Computed values

With MACE-MPA-0 (machine-learned potential), we obtain for a (110)-oriented surface of cubic Cr1 Nb1 [Pm-3m, no. 221] (4.3 Å film) a surface formation energy of 2.07 J/m^2.

With PBEsol, we obtain for a (100)-oriented surface of tetragonal Cd1 Fr1 P1 [P4/nmm, no. 129] (20.2 Å film) a surface formation energy of 0.41 J/m^2.

With r2SCAN+rVV10, we obtain for a (100)-oriented surface of orthorhombic Ge2 Hf1 Ni1 [Pmn21, no. 31] (7.8 Å film) (remark: doubtful: it includes the strain energy of another functional's geometry) a surface formation energy of 1.57 J/m^2.

With EAM (force field), we obtain for the (001) surface of Ag2Al [C2/c] (9.2 Å film) a surface formation energy of 0.96 J/m^2.

Calculations on a (10-10)-oriented surface of trigonal Co4 Ir1 Pt1 [P-3m1, no. 164] (11.3 Å film) with PBEsol yield a surface formation energy of 2.62 J/m^2.

With PET-MAD-S 1.6 (machine-learned potential), we obtain for a (010)-oriented surface of monoclinic Ca1 Pt1 Si1 [P21/c, no. 14] (5.7 Å film) a surface formation energy of 1.07 J/m^2.

Calculations on a (100)-oriented surface of monoclinic Mg2 N2 Zn1 [C2/m, no. 12] (18.5 Å film) with BEEF-vdW (remark: doubtful: it includes the strain energy of another functional's geometry) yield a surface formation energy of 1.07 J/m^2.

With HSE06, we obtain for a (0001)-oriented surface of hexagonal Co3 Ni3 Pt1 [P63/m, no. 176] (10.2 Å film) (remark: doubtful: it includes the strain energy of another functional's geometry) a surface formation energy of 1.33 J/m^2.

Calculations on a (11-20)-oriented surface of trigonal Co1 Ni4 Pd1 [P3m1, no. 156] (7.6 Å film) with EAM (force field) yield a surface formation energy of 1.88 J/m^2.

With PBEsol, we obtain for a (100)-oriented surface of orthorhombic Al2 As3 In3 P2 [Imm2, no. 44] (6.2 Å film) a surface formation energy of 0.74 J/m^2.

With PBEsol, we obtain for the (111) surface of IrRh3 [Pm-3m] (10.9 Å film) a surface formation energy of 2.52 J/m^2.

Calculations on a (001)-oriented surface of orthorhombic Ag1 Hf1 Sc1 [Pnma, no. 62] (6.0 Å film) with r2SCAN+SOC yield a surface formation energy of 2.19 J/m^2.

With rMS-RPBEl, we obtain for a (101)-oriented surface of tetragonal Br1 Cl2 Rb1 Sr1 [P4/mbm, no. 127] (9.4 Å film) (remark: doubtful: it includes the strain energy of another functional's geometry) a surface formation energy of 0.18 J/m^2.

Calculations on a (11-20)-oriented surface of trigonal Mg1 Pb2 S2 Se1 [P-3m1, no. 164] (8.1 Å film) with r2SCAN yield a surface formation energy of 0.28 J/m^2.

With r2SCAN+D3(BJ), we obtain for a (11-20)-oriented surface of trigonal Mg2 Pd3 Sn1 [P-3m1, no. 164] (11.3 Å film) a surface formation energy of 1.41 J/m^2.

With SevenNet-l3i5 (machine-learned potential), we obtain for a (110)-oriented surface of monoclinic As4 In2 Sr3 [C2/m, no. 12] (12.1 Å film) a surface formation energy of 0.51 J/m^2.